Simulation summary

With DFT-r2SCAN, we obtain for Zn at the Li position in lithium indium tungstate (LiInW2O8) in C2/c, monoclinic (1 in 4) a substitutional energy of 2.62 eV.

Calculations on SnRhCuSe4 in Imma, orthorhombic with DFT-PBEsol yield a calculated energy separation between the highest filled and lowest empty states of 0.124 eV.

With HSE06+D3(BJ), we obtain for a neutral Ga interstitial in In5GaSe4S2 in P3m1 (36-atom cell) a calculated width of the largest electronic gap close to EF of 1.237 eV and a calculated energy separation between the highest filled and lowest empty states of 0.000 eV.

Calculations on the (001) facet of Ba3Si2As4 in C2/c, monoclinic (12.9 Å film) with DFT-HSE06 yield a mean nearest-neighbor separation of 2.654 Å, an extent of the slab's atomic coordinates along the surface normal of 9.987 Å and a shortest interatomic distance of 2.277 Å.

Calculations on Zn substituting for Au in NaAuC2 in P4/mmm (1 in 16) with DFT-HSE06 yield a calculated width of the largest electronic gap close to EF of 1.924 eV and a calculated energy separation between the highest filled and lowest empty states of 0.000 eV.

Calculations on SnVNb14 in P4/mmm, tetragonal with DFT-r2SCAN yield a unit-cell edge length a of 6.607 Å and a c lattice constant of 6.588 Å.

With HSEsol, we obtain for the (110) facet of InCuBa3 in C2/m, monoclinic (8.4 Å film) an electron work function of 2.11 eV.

Calculations on W3Se3S2Te in Cm, monoclinic with HSE06+D3 yield a density ρ of 8.929 g cm⁻³, a mean nearest-neighbor separation of 2.469 Å, a unit-cell edge length a of 5.647 Å, a unit cell dimension b of 9.784 Å, a c lattice constant of 6.886 Å and a lattice angle β of the conventional cell of 106.6 degrees.

With DFT (LDA), we obtain for SnGa2Ag9 in P4/mmm, tetragonal (remark: doubtful) a mean density of states in a window of roughly ±0.4 eV centred on EF of 0.339 states/eV per atom.

With HSE12s, we obtain for the (110) facet of Zn2ScLa in P4/mmm, tetragonal (7.3 Å film) an electron work function of 3.40 eV.

Calculations on Sc3Te2S2 in C2/m with r²SCAN+SOC (remark: doubtful: it includes the strain energy of another functional's geometry) yield a formation energy from the elements of -1.82 eV per atom.

With DFT-PBEsol, we obtain for a neutral Te vacancy (site 1 of 2) in Pb3SSeTe in P3m1 (36-atom cell) a calculated energy separation between the highest filled and lowest empty states of 0.268 eV.

With DFT-r2SCAN, we obtain for the (10-10) facet of Y3PTe2 in P-3m1, trigonal (3.6 Å film) a surface energy γ of 0.98 J m-2.

Calculations on Ti3HfC2N2 in R3m, rhombohedral with DFT-PBEsol yield a formation energy from the elements of -1.42 eV per atom.

Calculations on a neutral Pd vacancy defect (6-fold site) in Ni2PdCa in R-3m, rhombohedral (36-atom cell) with HSE12 yield a mean density of states in a window of roughly ±0.4 eV centred on EF of 0.243 states/eV per atom, a spin polarization near EF of -16.61 %, a M_tot per cell of 12.39 Bohr magnetons and a largest atomic spin magnetic moment of 0.901 Bohr magnetons.

With DFT-r2SCAN, we obtain for the (110) facet of AgAuYCa in F-43m, cubic (7.6 Å film) a surface energy γ of 0.88 J m-2.